Calculated properties

1. Al<sub>5</sub>Ni<sub>2</sub>RuTi<sub>2</sub> (space group P4/mmm): vdW-DF2 density of states within about 0.2 eV of the Fermi level 0.620 states/eV per atom
2. Al<sub>3</sub>Cu<sub>3</sub>Ag (space group I4mm): r2SCAN+SOC volume 13.7 Å³/atom
3. PbCaSeS (space group P4mm): r2SCAN bulk modulus 55 GPa
4. LiSb3O4Br2 (space group Amm2): HSE06 volume 17.6 Å³/atom
5. CuKCs<sub>4</sub>O<sub>2</sub>Te (space group P4/mmm), same cell size and shape as Cs<sub>4</sub>KCuO<sub>2</sub>Se: r2SCAN theoretical band gap 1.07 eV
6. Ta2Ir (space group I4/mmm), -2% uniaxial strain along [001]: r2SCAN lattice constant a 2.913 Å, lattice constant c 11.87 Å, density 18.27 g/cm³, mean distance to the nearest neighbour 2.776 Å, shortest distance from Ir to its first shell of neighbours 2.776 Å, longest distance from Ir to its first shell of neighbours 2.913 Å
7. LaFAt<sub>2</sub> (space group R3m): vdW-DF2 bulk modulus 21 GPa
8. Co<sub>5</sub>CuGe<sub>3</sub> (space group P6<sub>3</sub>/mcm): r2SCAN-L (remark: doubtful: it includes the strain energy of another functional's geometry) formation energy -0.02 eV/atom
9. CsSbTe2 (space group R3m): r2SCAN (remark: doubtful) hole mass (harmonic mean over directions) 1.423 m_e
10. Al<sub>5</sub>Ni<sub>6</sub>Ge (space group Cmmm): PET-OMat-S (machine-learned potential) (remark: without LO-TO splitting) highest zone-center phonon 348 cm-1
11. BiLuO<sub>4</sub> (space group P2<sub>1</sub>/c): PBEsol theoretical smallest direct gap 0.703 eV
12. Pt<sub>2</sub>CoCr (space group P4/mmm), +3% isotropic strain within the (001) plane: r2SCAN+SOC magnetic moment 1.30 μB/atom
13. GaAuNa<sub>2</sub>F<sub>6</sub> (space group C2/m), same cell size and shape as Ag<sub>2</sub>AuGaF<sub>6</sub>: optB88-vdW theoretical smallest direct gap 2.965 eV
14. Pd<sub>8</sub>Ru (space group I4/mmm): r2SCAN+D3(BJ)-ATM density of states within about 0.2 eV of the Fermi level 0.874 states/eV per atom, spin polarisation near the Fermi level -39.02 %, largest spin moment on one atom 2.477 μB
15. Rh2O3(II)-type indium sesquioxide, strained +1.2% in shear between [001] and [010]: PBEsol (remark: doubtful) hole mass (harmonic mean over directions) 2.002 m_e
16. MnGe<sub>2</sub> (space group P4/mmm), ↑↓↑↓ spin stacking of (100) planes: PBEsol magnetic moment 0.00 μB/atom